1. gallium zinc oxide (amorphous, 1 Ga per 2 Zn), Zn atom (bonded to 4 O; 3.96 Å from the defect) at interstitial H (charge -1; as H on metal; nearest metals Zn at 1.6 Å, Zn at 1.8 Å, Zn at 2.8 Å, Zn at 3.2 Å and Ga at 3.3 Å): r²SCAN (remark: such values missed their lab check; a learned potential made the glass; usually not the lowest form at this charge; includes a lasting rearrangement of the glass) ⁶⁷Zn quadrupolar coupling constant C_Q 15.5 MHz, quadrupolar asymmetry 0.36
2. amorphous phase of In-Ga-Zn-O with 2:1:2 cation stoichiometry, Zn atom (bonded to 4 O; 3.60 Å from the defect) at interstitial H (charge +1; as a hydroxyl; nearest metals In at 2.5 Å, Zn at 2.7 Å, In at 2.8 Å, Ga at 2.9 Å and In at 3.1 Å): LAK on r2SCAN geometries (remark: such values missed their lab check; a learned potential made the glass) ⁶⁷Zn quadrupolar coupling constant C_Q 16.9 MHz
3. amorphous Ga-Zn oxide (Ga:Zn = 1:5), Zn atom (bonded to 4 O; 3.75 Å from the defect) at an O vacancy (charge +2; the missing O was bonded to 4 Zn; nearest metals Zn at 2.4 Å, Zn at 2.5 Å, Zn at 2.5 Å, Zn at 2.7 Å and Zn at 3.6 Å): r²SCAN (remark: such values missed their lab check; a learned potential made the glass) ⁶⁷Zn quadrupolar coupling constant C_Q 29.4 MHz, quadrupolar asymmetry 0.84
4. amorphous phase of In-Ga-Zn-O with 1:1:4 cation stoichiometry, Zn atom (bonded to 4 O; 3.12 Å from the defect) at an O vacancy (charge +2; the missing O was bonded to 1 In and 3 Zn; nearest metals In at 2.0 Å, Zn at 2.4 Å, Zn at 2.4 Å, Zn at 2.5 Å and Zn at 3.1 Å): LAK on r2SCAN geometries (remark: such values missed their lab check; a learned potential made the glass) ⁶⁷Zn quadrupolar coupling constant C_Q 18.5 MHz
5. indium zinc oxide (amorphous, 1 In per 3 Zn), Zn atom (bonded to 5 O; 3.12 Å from the defect) at an O vacancy holding two H (charge 0; as two H on metals; the missing O was bonded to 1 In and 3 Zn; nearest metals Zn at 1.9 Å, Zn at 2.1 Å, Zn at 2.2 Å, In at 2.3 Å and Zn at 3.0 Å): LAK on r2SCAN geometries (remark: such values missed their lab check; a learned potential made the glass) ⁶⁷Zn quadrupolar coupling constant C_Q 36.2 MHz
6. amorphous phase of In-Ga-Zn-O with 3:1:2 cation stoichiometry, Zn atom (bonded to 4 O at 1.90 to 2.07 Å), pristine, quenched model 7: r2SCAN with semicore states (remark: such values missed their lab check; a learned potential made the glass) ⁶⁷Zn quadrupolar coupling constant C_Q 10.7 MHz
7. reduced-density amorphous InGaZnO4 (ρ = 5.53 g cm⁻³), Zn atom (neighbours O at 1.98, 2.03 and 2.09 Å; H at 1.71 Å; nearest metal Zn at 3.02 Å; 1.71 Å from the defect) at an O vacancy holding one H (charge -1; as H on metal; the missing O was bonded to 1 In, 1 Ga and 1 Zn; nearest metals Zn at 1.8 Å, In at 2.4 Å, Ga at 2.8 Å, In at 2.9 Å and Zn at 3.0 Å): HSE06 on r2SCAN geometries (remark: such values missed their lab check; a learned potential made the glass; metals trap two of the electrons, and in HSE06 such forms are almost never as stable as charge +1; includes a lasting rearrangement of the glass) ⁶⁷Zn quadrupolar coupling constant C_Q 14.8 MHz, quadrupolar asymmetry 0.82
8. amorphous phase of In-Ga-Zn-O with 5:1:6 cation stoichiometry, Zn atom (bonded to 4 O; 3.47 Å from the defect) at an O vacancy (charge 0; the missing O was bonded to 1 In, 1 Ga and 2 Zn; nearest metals Ga at 1.5 Å, In at 2.0 Å, Zn at 2.1 Å, Zn at 2.8 Å and Zn at 2.9 Å): HSE06 on r2SCAN geometries (remark: such values missed their lab check; a learned potential made the glass) ⁶⁷Zn quadrupolar coupling constant C_Q -16.6 MHz
9. indium zinc oxide (amorphous, 1 In per 5 Zn), Zn atom (bonded to 5 O; 3.56 Å from the defect) at an O vacancy holding two H (charge 0; as two H on metals; the missing O was bonded to 1 In and 3 Zn; nearest metals Zn at 2.0 Å, Zn at 2.1 Å, In at 2.4 Å, Zn at 2.6 Å and Zn at 2.6 Å): HSE06 on r2SCAN geometries (remark: such values missed their lab check; a learned potential made the glass) ⁶⁷Zn quadrupolar coupling constant C_Q 19.3 MHz
10. amorphous phase of In-Ga-Zn-O with 1:1:2 cation stoichiometry, Zn atom (bonded to 4 O; 3.46 Å from the defect) at an O vacancy (charge +2; the missing O was bonded to 2 Ga and 1 Zn; nearest metals Ga at 2.1 Å, Zn at 2.4 Å, Zn at 3.1 Å, Ga at 3.2 Å and Zn at 3.5 Å): LAK on r2SCAN geometries (remark: such values missed their lab check; a learned potential made the glass) ⁶⁷Zn quadrupolar coupling constant C_Q 21.3 MHz
11. amorphous In-Ga-Zn oxide (In:Ga:Zn = 2:1:1), Zn atom (with a share of the trapped electrons; neighbours O at 2.00, 2.00 and 2.02 Å; nearest metal In at 2.85 Å; 1.43 Å from the defect) at an O vacancy (charge 0; the missing O was bonded to 2 In, 1 Ga and 1 Zn; nearest metals Zn at 1.4 Å, In at 2.3 Å, In at 2.4 Å, Ga at 2.4 Å and Zn at 3.5 Å): HSE06 on r2SCAN geometries (remark: such values missed their lab check; a learned potential made the glass; it may ionize in a larger cell; the sign means little, as η is near 1) ⁶⁷Zn quadrupolar coupling constant C_Q -16.2 MHz, quadrupolar asymmetry 0.90
12. amorphous phase of In-Ga-Zn-O with 1:3:2 cation stoichiometry, Zn atom (bonded to 4 O at 1.97 to 2.03 Å), pristine, quenched model 7: r2SCAN with semicore states (remark: such values missed their lab check; a learned potential made the glass) ⁶⁷Zn quadrupolar coupling constant C_Q 44.6 MHz